amorphous InGaZnO4 with a low mass density of 5.53 g cm⁻³, O atom (bonded to 2 Ga and 1 Zn; 3.50 Å from the defect) at an O vacancy holding two H (charge 0; as two H on metals; the missing O was bonded to 3 In and 1 Ga; nearest metals Ga at 1.9 Å, In at 2.3 Å, In at 2.4 Å, In at 2.8 Å and In at 3.6 Å); r2SCAN (remark: not checked against measurements; a learned potential made the glass; includes a lasting rearrangement of the glass; with the core hole its sign may differ); O 1s binding energy shift in the initial-state approximation, relative to the O mean in the pristine film: 0.20 eV; O 1s binding energy shift in the initial-state approximation, relative to the same atom without the defect: -0.07 eV